Computed values

According to LDA, the (010) surface of TiTaCoAl3 (Amm2) (3.8 Å film) has a magnetization M of 0.00 μB/atom.

According to HSE06@PBE, a (0 0 1)-oriented surface of low cristobalite (silica) (film 8.9 angstroms in thickness) has an ionization potential of 9.51 eV. In experiments on SiO2 (amorphous), the ionisation energy is 9.4 eV.

At the LDA level, the Ruddlesden-Popper barium orthoplumbate (0 0 1) surface (film 13.3 angstroms in thickness) shows an ionization potential of 3.85 eV.

At the PBEsol level, CdAg (P$\bar{6}$m2, no. 187) shows a density of electronic states g(E) within roughly 0.2 eV on either side of the Fermi level of 0.309 states/eV per atom and a mean carrier speed at the Fermi energy of 12.39 10⁵ m/s.

According to MACE-MPA-0 (machine-learned potential), SnHf$_{2}$GeO$_{8}$ (Immm, no. 71) has a volume per atom of 11.9 Å^3/atom.

At the rev-vdW-DF2 level, Co$_{8}$NbTi$_{3}$ (P$\bar{4}$m2, no. 115) shows a density of electronic states g(E) within roughly 0.4 eV on either side of the Fermi level of 1.407 states/eV per atom.

According to PBE, the In$_{3}$Ni$_{2}$ (0001) surface (P$\bar{3}$m1, no. 164) (film 10.6 angstroms in thickness) has a work function Φ of 3.91 eV.

According to HSE06@PBE, a two-dimensional crystal of LiOH (lithium hydroxide) (P4/nmm, no. 129) (5-layer slab) has an electron affinity of 0.82 eV.

According to optB88-vdW, a sheet of Sn3S2Se4 (Cm) (2 layers) (remark: doubtful) has an electron affinity of 5.36 eV.

According to r2SCAN+rVV10, the AlMoB MAB phase (0 0 1) surface (Cmcm, no. 63) (film 10.8 angstroms in thickness) has a density of electronic states g(E) within roughly 0.2 eV on either side of the Fermi level of 0.383 states/eV per atom.

At the SevenNet-0 (machine-learned potential) level, V$_\text{Sb}$ (q = 0) in CuPt-ordered Ga$_{2}$AsSb (R3m, no. 160) (28-atom cell, chemical potentials of the pure elements) shows a defect formation energy of 1.65 eV.

According to PBEsol, willemite-II silicon nitride has a lattice parameter a of 6.455 Å.